r²SCAN predicts that an O atom (bonded to 2 Ga and 2 Zn; to 1 Ga and 2 Zn without the defect; 3.14 Å from the defect) at an O vacancy (charge +2; the missing O was bonded to 2 Ga and 1 Zn; nearest metals Zn at 1.8 Å, Ga at 2.0 Å, Ga at 2.4 Å, Ga at 3.0 Å and Zn at 3.2 Å) in amorphous Ga-Zn oxide (Ga:Zn = 1:1) (remark: such values missed their lab check; a learned potential made the glass) has a ¹⁷O quadrupolar coupling constant C_Q of 2.43 MHz and an asymmetry parameter of the nuclear quadrupole interaction of 0.80.

G0W0@ωB97X-D3(BJ)//ωB97X-D3(BJ) gives gaseous La(OEt)3 (name: triethoxolanthanum) (remark: not checked against measurements) a binding energy of occupied level 7 counted down from the HOMO, degenerate levels counted once of 14.7 eV, a binding energy of occupied level 8 counted down from the HOMO, degenerate levels counted once of 14.9 eV, a binding energy of occupied level 9 counted down from the HOMO, degenerate levels counted once of 15.4 eV, a binding energy of occupied level 10 counted down from the HOMO, degenerate levels counted once of 19.4 eV, a binding energy of occupied level 11 counted down from the HOMO, degenerate levels counted once of 23.0 eV and a binding energy of occupied level 12 counted down from the HOMO, degenerate levels counted once of 25.0 eV.

r2SCAN on HSE06 geometries predicts that Hf on Zr's site next to Y on Zr's site in monoclinic ZrO2 (P21/c) (charge +1, spin 1, about C1 symmetry, nucleus: O with 3 Zr at 2.09 to 2.40 Å and 1 O at 2.26 Å, 2.68 Å from the atom with the most spin) has a ¹⁷O nuclear quadrupole coupling e²Qq/h of -6.51 MHz and a local spin population from Voronoi analysis of 0.516 electrons.

r2SCAN+rVV10 gives a single Ge adatom on monolayer 1T-ZrS2 (remark: may depend on the cell and k-mesh) a shortest distance to an S atom at the transition state of the lowest-barrier hop of 2.33 Å, a perpendicular height at the transition state for the most favourable hop, referenced to the clean surface's highest atom of 1.43 Å, a QTAIM (Bader) charge at the saddle point of the lowest-barrier hop of 0.94 e and an absolute value of the Hirshfeld-projected spin moment on the adatom, easiest-hop TS of 0.00 μ_B.

r2SCAN on HSE06 geometries gives the Ga_Al-Mg_Al complex in alpha-alumina (charge +2, spin 3/2, about C1 symmetry, nucleus: O with 3 Al at 1.90 to 2.00 Å, with the most spin) a ¹⁷O nuclear quadrupole coupling e²Qq/h of -10.8 MHz and a local spin population from Voronoi analysis of 0.722 electrons.

r²SCAN gives the C_As-V_As complex in zinc-blende aluminum arsenide (charge 0, Cs symmetry, local vibrational mode: the 11th highest of 11 found about its light atoms, mostly of atoms other than the defect's C, in a phonon gap) (remark: its lab check passed, but had no case like this; the defect has a further local mode, which wasn't calculated) a ¹²C→¹³C isotope shift of the harmonic frequency for the defect's C atom of -0.9 cm⁻¹.

r²SCAN predicts that an In atom (bonded to 6 O; 3.58 Å from the defect) at interstitial H (charge +1; as a hydroxyl; nearest metals Zn at 2.3 Å, Zn at 2.5 Å, In at 2.6 Å, In at 2.8 Å and In at 2.8 Å) in In-Ga-Zn oxide (amorphous, 3:1:1 metal atomic ratio) (remark: not checked against measurements; a learned potential made the glass; includes a lasting rearrangement of the glass; without the cell's charged background, about 0.2 eV higher per unit of positive charge; with the core hole its sign may differ) has an initial-state In 1s binding energy relative to the average for indium in the defect-free film of -0.12 eV and a ΔEB(In 1s, initial state) with respect to the same site in the defect-free cell of -0.02 eV.

RPBE//r2SCAN+rVV10 gives a neutral S atom on As's site in clean GaAs(111)A-(2×2) surface (1.66 nm² cell) (remark: r2SCAN+rVV10 missed its lab check; may include the trapping of the dopant's carrier) an energy of segregation from the sixth to the second atomic layer at a threefold site, negative when favourable of -0.45 eV and an E_seg(6→4), negative = favourable of -0.08 eV.